PBEsol+SOC predicts that tetragonal CeCo2Ge2 (100) in I4/mmm (8.0 Å thick film) has an average DOS within approximately ±0.2 eV of the Fermi level of 1.636 states/eV per atom, a largest on-site spin moment of 0.392 μ_B and a maximum absolute local orbital moment of 0.312 μ_B.
WC gives the (11-20) surface of InGaP2 in R-3m (4.0 Å film) an electron affinity χ of 4.08 eV.
vdW-DF-cx gives S-site C in rhombohedral Zr2PS2 in R-3m (site fraction 1/14) (remark: doubtful: it includes the strain energy of another functional's geometry) an energy of substitution of 4.10 eV.
DFT (r2SCAN) gives tetragonal indium phosphate (100) in I-4 (5.2 Å thick film) an ionization potential of 8.47 eV.
DFT (LDA) gives monoclinic LaO2 (010) in C2/m (4.1 Å thick film) an ionization potential of 4.25 eV.
HISS gives monoclinic Mg3S2Se (010) in Cc (12.2 Å thick film) an ionization potential of 7.32 eV.
DFT (r2SCAN) gives orthorhombic RbSrCl3 (001) in Pnma (3.8 Å thick film) an ionization potential of 6.48 eV.
DFT (PBEsol) gives In-site Ta (6-fold site) in trigonal Pt2In3 in P-3m1 (site fraction 1/18) an energy of substitution of 1.02 eV.
hybrid DFT (HSE06) predicts that orthorhombic Ti4SiCN in Cmc21 has an atomic volume of 12.2 Å³ per atom.
DFT (r2SCAN) gives a neutral S vacancy in rhombohedral Y8PSe4S3 in R-3m (32-atom supercell) a mean outward NN displacement Δr around the defect of 0.014 angstrom and a largest displacement magnitude among host-lattice atoms of 0.035 angstrom.
DFT (r2SCAN) predicts that orthorhombic Zr2VCN2 (010) in Imm2 (4.5 Å thick film) has a work function of 2.53 eV.
OFR2 predicts that hexagonal CaCu2Ge (10-10) in P63/mmc (10.7 Å thick film) (remark: doubtful: it includes the strain energy of another functional's geometry) has a surface energy σ of 1.31 J m-2.
In experiments on P3N5 (amorphous), the optical gap is 5.1 eV (film, approximate value). TPSSh gives α-triphosphorus pentanitride in C2/c a computed largest eigenvalue gap in the neighborhood of the Fermi level of 4.670 eV and a computed energy gap between occupied and unoccupied states of 4.670 eV.
hybrid DFT (HSE06) gives a neutral Si self-interstitial in tetragonal CaPt4Si2 in P42/mnm (28-atom supercell) an average DOS within approximately ±0.4 eV of the Fermi level of 0.254 states/eV per atom.
DFT (r2SCAN) predicts that tetragonal HfTiMnRh (110) in P4mm (10.9 Å thick film) (remark: doubtful) has a computed band gap of 0.00 eV.
hybrid DFT (HSE06) gives tetragonal Ir2CoZn (110) in P4mm (7.6 Å thick film) an average DOS within approximately ±0.2 eV of the Fermi level of 0.471 states/eV per atom, a spin polarisation in the vicinity of the Fermi level of 2.11 % and a largest on-site spin moment of 2.104 μ_B.
DFT (PBEsol) gives monoclinic Nb8MnReMo2 in C2/m an average DOS within approximately ±0.4 eV of the Fermi level of 0.664 states/eV per atom and a ΔE_mix vs. Cmmm Nb4ReMo and Cmmm Nb4MnMo of 2.658 meV/atom.
HISS predicts that a neutral Al vacancy (10-fold site) in tetragonal LaFe4Al8 in I4/mmm (26-atom supercell) has an average DOS within approximately ±0.4 eV of the Fermi level of 0.269 states/eV per atom, a spin polarisation in the vicinity of the Fermi level of -16.07 % and a largest on-site spin moment of 2.842 μ_B.
DFT (r2SCAN) gives Hg2SeTe in R3m a lattice parameter along the a axis of 4.513 angstrom and a lattice constant c of 88.34 angstrom.
DFT (PBEsol) gives Zr-site Mo in trigonal Sc3ZrSn2N2 in P3m1 (site fraction 1/4) an energy of substitution of 2.28 eV.
r2SCAN+SOC predicts that monoclinic In3Ga2P4As in Cm has a computed largest eigenvalue gap in the neighborhood of the Fermi level of 1.068 eV and a computed energy gap between occupied and unoccupied states of 1.068 eV.
PET-OMat-S (machine-learned potential) predicts that Pd2InAl in P4/mmm has an atomic volume of 16.3 Å³ per atom.
hybrid DFT (HSE06) gives tetragonal MgEr2 in I4/mmm a computed band gap of 0.00 eV.
PET-MAD-S 1.6 (machine-learned potential) predicts that orthorhombic Si3Ge2C in Cmc21 has an incompressibility of 110 GPa.
DFT (r2SCAN) gives rhombohedral MgLa2MnO6 in R-3 a largest on-site spin moment of 2.597 μ_B.
hybrid DFT (HSE06) predicts that S-site As in tetragonal AgCu2GaS4 in I-42m (site fraction 1/16) has an average DOS within approximately ±0.4 eV of the Fermi level of 0.450 states/eV per atom.
DFT (r2SCAN) gives a neutral Zn vacancy in tetragonal Ir2Zn2Ga in P4/mbm (30-atom supercell) an average DOS within approximately ±0.4 eV of the Fermi level of 0.178 states/eV per atom.
r2SCAN+SOC gives the (100) surface of In3Al2AsSb4 in C2 (5.0 Å film) (remark: doubtful: it includes the strain energy of another functional's geometry) a surface energy σ of 0.76 J m-2.
DFT (PBEsol) predicts that Ga-site Nb in TlSe-type InGaTe2 (site fraction 1/8) (remark: doubtful: the moment doesn't fit the electron count, so bands are partly filled on this k-mesh) has a M_tot per cell of 1.055 μ_B and a largest on-site spin moment of 0.630 μ_B.
HISS predicts that GaAl5As4Sb2 in P3m1 has a computed largest eigenvalue gap in the neighborhood of the Fermi level of 0.877 eV and a computed energy gap between occupied and unoccupied states of 0.877 eV.
hybrid DFT (HSE06) gives orthorhombic Ag3InSn2 (010) in Cmcm (8.5 Å thick film) a computed band gap of 0.00 eV.
OFR2 gives tetragonal Ba5O4 in I4/m (remark: doubtful: it includes the strain energy of another functional's geometry) a ΔE_f of -2.29 eV atom⁻¹.